{"compound": "Pd8Li", "space_group": "I4/mmm", "system": "on the lattice of Pd8Cu", "method": "r2SCAN+rVV10", "density of states within about 0.2 eV of the Fermi level [states/eV per atom]": 1.194}
{"compound": "Ti₂Ir₂Zn", "space_group": "P4/mbm", "system": "in the Hf₂Ir₂Zn lattice", "method": "DFT-PBEsol", "density of states within about 0.2 eV of the Fermi level [states/eV per atom]": 0.850}
{"compound": "TaRu₂In", "space_group": "Fm3̄m", "system": "[110]–[001] shear strain: +4.5%", "method": "DFT-PBEsol", "remark": "doubtful: the average over energy may be far from the value at the Fermi level itself, and can even change the other way", "density of states within about 0.2 eV of the Fermi level [states/eV per atom]": 0.133}
{"compound": "Y₃Ru₂In", "space_group": "P4/mmm", "method": "TM", "density of states within about 0.2 eV of the Fermi level [states/eV per atom]": 0.533}
{"compound": "Ag2Cu3CoSn2", "space_group": "Pm", "system": "at 4 GPa", "method": "MS1", "density of states within about 0.2 eV of the Fermi level [states/eV per atom]": 0.458}
{"compound": "Pb₃Ge₃Si₂", "space_group": "R3m", "system": "in the Sn₃Ge₃Si₂ lattice", "method": "EV93", "density of states within about 0.2 eV of the Fermi level [states/eV per atom]": 0.264}
{"compound": "ScHfIrCo", "space_group": "F4̄3m", "system": "-1% (110) biaxial strain", "method": "DFT (LDA)", "density of states within about 0.2 eV of the Fermi level [states/eV per atom]": 0.763, "mean Fermi velocity [10⁵ m/s]": 3.817, "spin polarisation near the Fermi level [%]": -5.79, "largest spin moment on one atom [μB]": 0.228, "energy relative to the unstrained cell [meV/atom]": 2.662, "mean in-plane stress, positive in tension [GPa]": -2.584}
{"compound": "tin ditelluride (SnTe₂)", "space_group": "R3̄m", "method": "DFT-r2SCAN", "density of states within about 0.2 eV of the Fermi level [states/eV per atom]": 0.528, "mean Fermi velocity [10⁵ m/s]": 5.001}
{"compound": "Zr₄MnPdP₂", "space_group": "Pm", "method": "DFT-PBEsol", "density of states within about 0.2 eV of the Fermi level [states/eV per atom]": 0.790, "spin polarisation near the Fermi level [%]": -5.46, "largest spin moment on one atom [μB]": 1.694}
{"compound": "InCuGaF6", "space_group": "P312", "method": "vdW-DF-cx", "remark": "doubtful: a missing or small moment may come from starting with too little spin, or none", "density of states within about 0.2 eV of the Fermi level [states/eV per atom]": 0.386}
{"compound": "La₄IrRh₃Au₂", "space_group": "Cm", "method": "HISS+SOC", "density of states within about 0.2 eV of the Fermi level [states/eV per atom]": 0.468}
{"compound": "YFe3Ni2", "space_group": "P6/mmm", "method": "DFT-r2SCAN", "density of states within about 0.2 eV of the Fermi level [states/eV per atom]": 0.646, "spin polarisation near the Fermi level [%]": -55.18, "largest spin moment on one atom [μB]": 2.868}